| Crystal | Space group | Case | Method | Remark | Result |
|---|---|---|---|---|---|
| V$_2$Fe | Fddd, #70 | - | HSE | - | cell volume per atom 12.0 Å³ per atom |
| KRbMg2Sb2 | P4mm | - | GGA-PBEsol | - | cell volume per atom 32.3 Å³ per atom |
| HgMg$_4$Se$_2$Te$_3$ | R3m, #160 | - | mBEEF | - | reciprocal of the direction-averaged inverse hole effective mass 0.270 m_0 |
| ZrTiCu | P4/nmm, #129 | - | r²SCAN | - | ρ(300 K) 36.1 uOhm cm |
| Ta2GaC | R3m | - | GGA-PBEsol | without LO-TO splitting | ω$_{max}$(Γ) 678 cm⁻¹ |
| RbCsY$_2$Se$_4$ | P-6m2, #187 | - | GGA-PBEsol | - | ΔE$_f$ -1.76 eV atom⁻¹ |
| LuFBr$_2$ | Immm, #71 | - | r2SCAN+rVV10 | - | cell volume per atom 27.0 Å³ per atom |
| Cs3H2F | Immm | +1.5% biaxial strain in the (001) plane, other dimensions held | DD-RSH-CAM+SOC | - | computed band-gap energy 5.50 eV |
| Pt$_3$Ag$_2$Cu | P-3m1, #164 | - | PET-OMAD-S (machine-learned potential) | without LO-TO splitting | ω$_{max}$(Γ) 235 cm⁻¹ |
| Ba$_3$Mn$_2$O$_5$ | Immm, #71 | - | PBEsol+DMFT | not the ground state | largest local d moment surviving at long times in the paramagnet 4.644 μB; maximum equal-time d-shell moment 4.684 μB |
| SrHOCl | P6$_3$mc, #186 | - | r2SCAN+D3(BJ) | - | ΔE$_f$ -2.40 eV atom⁻¹ |
| MgZrNi2 | Amm2 | - | HSE | - | density of states within about 0.2 eV of the Fermi energy 0.558 states/eV per atom |